First-principles data

Crystal; Case; Functional; Remark; Result
outward oxygen transport at the (111)-oriented palladium surface; the most weakly bound atom of an adsorbed layer of 10.1 O atoms/nm² (6 per cell), with the others left on the surface, from its most stable site 2.15 to 4.3 Å deep to that up to 2.15 Å deep; BEEF-vdW + harmonic transition-state theory on rescaled rev-vdW-DF2 geometries and vibrations; "not checked against measurements; the saddle leads to a state with another adatom moved"; "common logarithm of the first-order rate constant (s⁻¹) at 200 °C 9.0; common logarithm of the first-order rate constant (s⁻¹) at 300 °C 9.8; common logarithm of the first-order rate constant (s⁻¹) at 400 °C 10.3"
H in-diffusion at the ferromagnetic Co(0001) surface; the most weakly bound atom of an adsorbed layer of 14.7 H atoms/nm² (7 per cell), with the others left on the surface, from its most stable site up to 2.15 Å deep to that 2.15 to 4.3 Å deep, no tunneling; RPBE + harmonic transition-state theory on rescaled rev-vdW-DF2 geometries and vibrations; not checked against measurements; "common logarithm of the first-order rate constant (s⁻¹) at 200 °C 6.7; common logarithm of the first-order rate constant (s⁻¹) at 300 °C 7.9; common logarithm of the first-order rate constant (s⁻¹) at 400 °C 8.7"
outward diffusion of chlorine at the Al-terminated γ-TiAl(110) surface; indices of the four-atom cell, 1.5 Cl atoms/nm², from its most stable site up to 2.15 Å deep to that on the surface; BEEF-vdW + harmonic transition-state theory on rescaled rev-vdW-DF2 geometries and vibrations; "not checked against measurements; metastable, as a structure with a displaced host atom lies lower; the saddle leads to a state with a displaced host atom"; "common logarithm of the first-order rate constant (s⁻¹) at 200 °C 11.8; common logarithm of the first-order rate constant (s⁻¹) at 300 °C 12.1; common logarithm of the first-order rate constant (s⁻¹) at 400 °C 12.3"
near-surface F migration away from the bulk at Al-terminated θ-CuAl2(001); the most weakly bound atom of an adsorbed layer of 9.6 F atoms/nm² (7 per cell), with the others left on the surface, from its most stable site up to 2.15 Å deep to that on the surface; r2SCAN+rVV10 + harmonic transition-state theory on rescaled rev-vdW-DF2 geometries and vibrations; "not checked against measurements; the layer reconstructs the surface, and other reconstructions may be lower; a whole plane shifted sideways, so it may depend on the slab's size; metastable, as a structure with a displaced host atom lies lower; the saddle leads to a state with a displaced host atom"; "common logarithm of the first-order rate constant (s⁻¹) at 200 °C 9.0; common logarithm of the first-order rate constant (s⁻¹) at 300 °C 9.7; common logarithm of the first-order rate constant (s⁻¹) at 400 °C 10.1"
F out-diffusion at Al-terminated Al3Ti(110); 1.4 F atoms/nm², from its most stable site 2.15 to 5 Å deep to that up to 2.15 Å deep; r2SCAN+rVV10 + harmonic transition-state theory on rescaled rev-vdW-DF2 geometries and vibrations; "not checked against measurements; almost no barrier, so only a formal rate"; "common logarithm of the first-order rate constant (s⁻¹) at 200 °C 12.3; common logarithm of the first-order rate constant (s⁻¹) at 300 °C 12.4; common logarithm of the first-order rate constant (s⁻¹) at 400 °C 12.5"
outward diffusion of N at the Ru(10-10) surface; the most weakly bound atom of an adsorbed layer of 10.1 N atoms/nm² (7 per cell), with the others left on the surface, from its most stable site up to 2.15 Å deep to that on the surface; rev-vdW-DF2 + harmonic transition-state theory; "not checked against measurements; metastable, as a structure with another adatom moved lies lower; the saddle leads to a state with another adatom moved"; "common logarithm of the first-order rate constant (s⁻¹) at 200 °C 9.0; common logarithm of the first-order rate constant (s⁻¹) at 300 °C 9.7; common logarithm of the first-order rate constant (s⁻¹) at 400 °C 10.2"
inward diffusion of S at the Si-terminated CoSi2(111) surface; 2.0 S atoms/nm², from its most stable site on the surface to that up to 2.58 Å deep; r2SCAN+rVV10 + harmonic transition-state theory on rescaled rev-vdW-DF2 geometries and vibrations; "not checked against measurements; the thin clean slab is slightly more stable with its upper planes slid; a lower route may have been missed; the saddle leads to a state with a displaced host atom"; "common logarithm of the first-order rate constant (s⁻¹) at 200 °C -41.3; common logarithm of the first-order rate constant (s⁻¹) at 300 °C -31.9; common logarithm of the first-order rate constant (s⁻¹) at 400 °C -25.4"
BPSG (Si28B6P4O75 model, Si:B:P = 14:3:2); reaction P=O + HCl → P(Cl)-OH of one molecule with one P=O bond, at one 1.45 Å bond picked as typical, with the attacked P bonded to O at 1.45, O at 1.56, O at 1.56 and O at 1.58 Å, and the double bond's O to 1 P; transition-state theory on r2SCAN+rVV10; "not checked against measurements; the glass is a bond-switching model; may be several orders of magnitude too high; rough, as the saddle's unstable mode wasn't resolved; no tunnelling or back reaction"; decadic logarithm of the rate coefficient in s⁻¹ for a molecule in the site neighbouring the bond at 25 °C -10.0
out-diffusion of B toward the Si/Ti-terminated C54 TiSi2(131) surface; axes a < b < c, 1.4 B atoms/nm², from its most stable site up to 2.15 Å deep to that on the surface; rev-vdW-DF2 + harmonic transition-state theory; "not checked against measurements; the saddle leads to a state with a displaced host atom"; "common logarithm of the first-order rate constant (s⁻¹) at 200 °C 5.7; common logarithm of the first-order rate constant (s⁻¹) at 300 °C 6.9; common logarithm of the first-order rate constant (s⁻¹) at 400 °C 7.9"
amorphous-phase CaMgSi2O6; reaction Mg-O + NH3 → Mg-NH2 + H-O of one molecule with one Mg-O bond, at one 2.1 Å bond picked for a low transition state, with the attacked Mg bonded to 5 O, and the leaving O to 1 Si, 2 Mg and 1 Ca at angles of 94°, 96° and 163° to the bond; transition-state theory on r2SCAN+rVV10; "not checked against measurements; a learned potential made the glass; other bonds change too; the search is unsure in glasses with a metal; no tunnelling or back reaction"; "decadic logarithm of the rate coefficient in s⁻¹ for a molecule in the site neighbouring the bond at 400 °C 4.0; log10 of the reaction rate per bond in s⁻¹ at 400 °C, in equilibrium with the gas at 1 bar -1.6; decadic logarithm of the rate coefficient in s⁻¹ for a molecule in the site neighbouring the bond at 900 °C 7.8; log10 of the reaction rate per bond in s⁻¹ at 900 °C, in equilibrium with the gas at 1 bar 1.2"